## amorphous In-Ga-Zn oxide (In:Ga:Zn = 3:1:1), In atom (bonded to 5 O; to 6 O without the defect; 2.39 Å from the defect) at an O vacancy (charge 0; the missing O was bonded to 3 In and 1 Ga; nearest metals Ga at 1.6 Å, In at 1.8 Å, In at 2.4 Å, In at 2.7 Å and In at 3.4 Å)
DFT-r2SCAN results
remark: not checked against measurements; a learned potential made the glass; with the core hole its sign may differ
initial-state In 1s binding-energy shift (relative to its element's mean in the defect-free film): -0.06 eV
initial-state In 1s binding-energy shift (relative to the same atom without the defect): 0.21 eV

## amorphous In-Ga oxide (In:Ga = 1:1), In atom (neighbours O at 2.04, 2.07, 2.10, 2.16 and 2.27 Å; nearest metal In at 3.09 Å; 3.1 Å from the defect) at interstitial H (charge +1; as a hydroxyl; nearest metals Ga at 2.4 Å, In at 2.7 Å, Ga at 2.8 Å, In at 2.9 Å and In at 3.1 Å)
DFT-r2SCAN results
remark: not checked against measurements; a learned potential made the glass; includes a lasting rearrangement of the glass; without the cell's charged background, about 0.2 eV higher per unit of positive charge; with the core hole its sign may differ
initial-state In 1s binding-energy shift (relative to its element's mean in the defect-free film): 0.55 eV
initial-state In 1s binding-energy shift (relative to the same atom without the defect): 0.39 eV

## InGaZnO4 in a low-density amorphous state at 5.53 g/cm³, In atom (bonded to 5 O; 2.99 Å from the defect) at interstitial H (charge +1; as a hydroxyl; nearest metals In at 2.6 Å, Ga at 2.6 Å, In at 3.0 Å, Ga at 3.0 Å and Zn at 3.5 Å)
DFT-r2SCAN results
remark: not checked against measurements; a learned potential made the glass; includes a lasting rearrangement of the glass; without the cell's charged background, about 0.2 eV higher per unit of positive charge; with the core hole its sign may differ
initial-state In 1s binding-energy shift (relative to its element's mean in the defect-free film): 0.14 eV
initial-state In 1s binding-energy shift (relative to the same atom without the defect): 0.00 eV

## amorphous phase of In-Ga-Zn-O with 5:1:3 cation stoichiometry, In atom (bonded to 5 O; to 6 O without the defect; 2.52 Å from the defect) at an O vacancy (charge 0; the missing O was bonded to 3 In; nearest metals In at 2.0 Å, Zn at 2.2 Å, In at 2.4 Å, In at 2.5 Å and In at 2.9 Å)
DFT-r2SCAN results
remark: not checked against measurements; a learned potential made the glass; the structure isn't a minimum in HSE06; it may ionize in a larger cell; with the core hole its sign may differ
initial-state In 1s binding-energy shift (relative to its element's mean in the defect-free film): -0.25 eV
initial-state In 1s binding-energy shift (relative to the same atom without the defect): -0.21 eV

## amorphous phase of In-Ga-Zn-O with 1:1:2 cation stoichiometry, In atom (bonded to 5 O; 3.93 Å from the defect) at an O vacancy (charge 0; the missing O was bonded to 1 In, 1 Ga and 2 Zn; nearest metals Zn at 1.8 Å, Ga at 2.1 Å, In at 2.5 Å, Zn at 2.6 Å and Zn at 2.9 Å)
DFT-r2SCAN results
remark: not checked against measurements; a learned potential made the glass; with the core hole its sign may differ
initial-state In 1s binding-energy shift (relative to its element's mean in the defect-free film): 0.12 eV
initial-state In 1s binding-energy shift (relative to the same atom without the defect): -0.04 eV

## amorphous phase of In-Ga-Zn-O with 4:2:3 cation stoichiometry, In atom (with a share of the trapped electrons; neighbours O at 2.13, 2.14, 2.14 and 2.32 Å; nearest metal Ga at 2.61 Å; 4.18 Å from the defect) at interstitial H (charge -1; as a hydroxyl; nearest metals Zn at 2.3 Å, Ga at 2.3 Å, Zn at 2.6 Å, Zn at 2.7 Å and In at 2.7 Å)
DFT-r2SCAN results
remark: not checked against measurements; a learned potential made the glass; metals trap two of the electrons, and in HSE06 such forms are almost never as stable as charge +1; without the cell's charged background, about 0.2 eV higher per unit of positive charge; with the core hole its sign may differ
initial-state In 1s binding-energy shift (relative to its element's mean in the defect-free film): -0.08 eV
initial-state In 1s binding-energy shift (relative to the same atom without the defect): 0.17 eV

## amorphous In-Zn oxide (In:Zn = 5:1), In atom (with a share of the trapped electrons; neighbours O at 2.12, 2.15, 2.22 and 2.23 Å; nearest metal In at 3.11 Å; 2.85 Å from the defect) at interstitial H (charge -1; as a hydroxyl; nearest metals In at 2.6 Å, In at 2.7 Å, In at 2.8 Å, In at 2.9 Å and In at 2.9 Å)
DFT-r2SCAN results
remark: not checked against measurements; a learned potential made the glass; it may ionize in a larger cell; metals trap two of the electrons, and in HSE06 such forms are almost never as stable as charge +1; includes a lasting rearrangement of the glass; without the cell's charged background, about 0.2 eV higher per unit of positive charge; with the core hole its sign may differ
initial-state In 1s binding-energy shift (relative to its element's mean in the defect-free film): 0.21 eV
initial-state In 1s binding-energy shift (relative to the same atom without the defect): 0.06 eV

## In2O3 (amorphous), In atom (bonded to 5 O; 3.76 Å from the defect) at an O vacancy holding one H (charge +1; as H on metal; the missing O was bonded to 3 In; nearest metals In at 2.0 Å, In at 2.2 Å, In at 2.5 Å, In at 3.2 Å and In at 3.7 Å)
DFT-r2SCAN results
remark: not checked against measurements; a learned potential made the glass; without the cell's charged background, about 0.2 eV higher per unit of positive charge; with the core hole its sign may differ
initial-state In 1s binding-energy shift (relative to its element's mean in the defect-free film): -0.09 eV
initial-state In 1s binding-energy shift (relative to the same atom without the defect): -0.12 eV